Computed values

According to DFT-HSE06, Au₂CNRh₂Sr₄ (I4/mmm) has a longitudinal sound velocity vl (polycrystalline) of 3.984 km s⁻¹, a polycrystalline shear wave velocity of 2.198 km s⁻¹ and a Debye temperature (elastic) of 258.3 K.